DFT results

- β-phase Si₃N₄(0001) covered by 6.0 OH and 6.0 NH per nm², reaction C4H12NSi* + H2 → C4H13NSi + H* at a full inhibitor layer of bis(dimethylamino)dimethylsilane (bound by SiMe2(NMe2)2 + H* → SiC4H12N* + C2H7N; 2.0 per nm²), at a gas pressure of 10 Pa, in a 1.50 nm² simulation cell: transition-state theory on ωB97M-V//r2SCAN+rVV10 (remark: r2SCAN+rVV10 missed its lab check on layers' densities and losses; the slab has a lower form) Arrhenius activation energy for reaction from the adsorbed state (250 °C) 2.68 eV, log10 of the first-order rate constant for reaction of the adsorbed species, in s⁻¹, at 250 °C -17.0, log10 of the rate constant of the reverse reaction in s⁻¹ at 250 °C -2.0, Arrhenius activation energy for product desorption into the gas phase at 250 °C 0.52 eV, lg(k_des/s⁻¹) for gaseous product desorption, T = 250 °C 11.7, log10 of the reactive uptake coefficient at 250 °C -28.4
- w-Al₀.₈₃Sc₀.₁₇N:Ga with Ga at 8.33% of cation sites, zero stress, one Al₃₆Sc₈Ga₄N₄₈ special quasirandom structure (SQS): r2SCAN lattice parameter a 3.188 Å, lattice parameter c 5.032 Å
- MoO(NH)Cl₃* → MoOCl₃* + NH* on the Mo/N-terminated β-Mo₂N(001) surface: RPBE//rev-vdW-DF2 (remark: this method puts whole depositions too far uphill) surface reaction energy ΔE, each adsorbate in its own cell -0.40 eV
- pristine TiN(100), reaction [C4H9S]* + WF6 → F* + [C4H9S]WF5 at a full inhibitor layer of butanethiol (bound by BuSH → C4H9S* + ½ H2; 5.6 per nm²), 1.78 nm² supercell: r2SCAN+rVV10 (remark: not checked against measurements; from a constrained structure, not a true saddle; the constraint may raise the top; the reference layer relaxed to a lower form; the top may be a constrained point on the way into the layer) ΔETS (vs. separated reactants) 1.10 eV
- W(110), with half a layer of O in threefold hollows (2×1), band of the symmetric W-O stretch of O bonded to three W (8 modes per cell), cell area 1.1 nm²: rev-vdW-DF2 (remark: not checked against measurements) per-cell infrared absorption intensity for light polarized normal to the surface 34 km/mol
- 3C-SiC (F-43m) with N on 1.56% of the Si sites (7.6×10²⁰ cm⁻³), periodic array of neutral dopants, at the undoped r2SCAN lattice, site symmetry 3m, no spin-orbit coupling: LAK on r2SCAN geometries (remark: not checked against measurements) dopant-induced shift ΔE of the lowest-lying sublevel of the minority-spin valence-band edge -0.192 eV, spectral weight of the lowest sublevel of the split VB edge for minority spin 19 %, minority-spin VB edge shift (doped − undoped), second-lowest split level -0.002 eV, minority-spin spectral weight of the second-lowest level of the split valence band edge 65 %, shift on doping of the third-lowest level into which the valence band edge splits (minority spin) 0.573 eV, spectral weight of the third-lowest level into which the valence band edge splits (minority spin) 13 %
- Pt₅La (P6/mmm), r²SCAN geometry: PBEsol G/A (ballistic) across (0001) 0.883 ×10¹⁵ S/m², G/A (ballistic) across (10-10) 0.565 ×10¹⁵ S/m², G/A (ballistic) across (11-20) 0.568 ×10¹⁵ S/m², G/A (ballistic) across (10-11) 0.792 ×10¹⁵ S/m²
- an isolated pair of neutral H and Y atoms, lowest electronic state found, spin-unrestricted: scalar-relativistic r2SCAN number of unpaired electrons (nα − nβ) at r = 0.8 Å 0.00, number of unpaired electrons (nα − nβ) at r = 0.9 Å 0.00, number of unpaired electrons (nα − nβ) at r = 1 Å 0.00, number of unpaired electrons (nα − nβ) at r = 1.1 Å 0.00, number of unpaired electrons (nα − nβ) at r = 1.2 Å 0.00, number of unpaired electrons (nα − nβ) at r = 1.3 Å 0.00
- wurtzite GaN with Lu on 8.33% of the cation sites, (0001) film at 0% biaxial strain, one quasi-random Ga44Lu4N48 cell, single domain: PBEsol (remark: not checked against measurements) elastic modulus C11 312 GPa, elastic modulus C12 128 GPa, elastic modulus C13 104 GPa, elastic modulus C33 324 GPa, elastic modulus C44 83 GPa
- the gas-phase dissociative ionization e⁻ + Ru(O2CH)3 → Ru(O2CH)2⁺ + O2CH + 2 e⁻: PBE0-D3(BJ)//ωB97X-D3(BJ) (remark: not checked against measurements) minimum energy thermochemically required for the reaction at 0 K 11.66 eV
- missing N atom near the interface of an Al₂O₃ film on GaN(0001), 4.1 Å into the GaN from interface 1 (Ga-face (0001) GaN against Al₂O₃), site bonded to 4 Ga: HISS (remark: one site in one model; shallow levels aren't counted) charge state with minimum formation energy at the GaN VBM 3 e, stable charge state for the Fermi level at the GaN conduction band minimum -1 e
- *C₂H₄ → *CH₂CH + *H over Rh(111): harmonic transition-state theory on optB88-vdW//rev-vdW-DF2 (remark: the same calculation in rev-vdW-DF2 missed its lab check on barriers) log10 kf(200 °C) in s⁻¹ 7.8, log10 kf(300 °C) in s⁻¹ 8.6, log10 kf(400 °C) in s⁻¹ 9.1, log10 of the reverse rate coefficient in s⁻¹ per surface site at 300 °C, for unit coverages of the reacting species 8.6, log10 of the reactive sticking coefficient at 300 °C 0.0
- a-SiCN:H with 39 at.% H (modeled as Si₃₆N₂₂C₂₈H₅₄), reaction Si-H + H2S → Si-SH + H2 of one molecule with one Si-H bond, at one 1.5 Å bond picked for a low transition state, with the attacked Si bonded to 2 H, 1 N and 1 C, and the leaving H to 1 Si, at the transition state: r2SCAN+rVV10 (remark: the glass is a bond-switching model) magnitude of the imaginary frequency with all other glass atoms fixed 819 cm^-1, distance between the attacked Si and the leaving H 1.77 Å, Si–S distance (attacked atom to the molecule's S) 2.71 Å, distance d(S–H) between the molecule's S and the H being transferred 1.80 Å, d(H_leaving–H_transferred) 0.92 Å
- gaseous RuF2(NH2)⁻, triplet, anion of: amidodifluororuthenium: B2GP-PLYP-D3(BJ)//ωB97X-D3(BJ) (remark: the singlet is spin-contaminated, so the true gap is probably about twice this) singlet–triplet splitting ΔEST (singlet minus triplet, no ZPE) 0.45 eV
- glassy Al₂SiO₅, reaction Si-O + HF → Si-F + H-O of one molecule with one Si-O bond, single site picked for low TS energy, d(Si–O) = 1.58 Å, attacked Si coordination 4 O, leaving O coordination 1 Si + 1 Al, ∠Si–O–Al = 142°: r2SCAN+rVV10 (remark: barely checked against measurements; a learned potential made the glass; other bonds change too; probably about 0.2 eV too low, to judge by coupled cluster on molecules; the search is unsure in glasses with a metal; the highest of 4 saddles; the H passes by way of another atom; the attacked bond doesn't fully break) relative TS energy ΔETS (w.r.t. the gas-phase reactant and guest-free glass) -0.17 eV, activation energy Ea from the lowest-energy pre-reaction state at the bond 0.60 eV
- amorphous Ga-Zn-O with Ga:Zn = 5:1, Ga atom (bonded to 4 O; 3.82 Å from the defect) at interstitial H (charge +1; as a hydroxyl; nearest metals Ga at 2.4 Å, Ga at 2.6 Å, Ga at 2.6 Å, Ga at 2.8 Å and Ga at 3.4 Å): r2SCAN (remark: not checked against measurements; a learned potential made the glass; includes a lasting rearrangement of the glass; without the cell's charged background, about 0.2 eV higher per unit of positive charge; with the core hole its sign may differ) Ga 1s binding energy shift in the initial-state approximation, relative to the Ga mean in the pristine film 0.37 eV, change in the atom's initial-state Ga 1s binding energy on introducing the defect 0.06 eV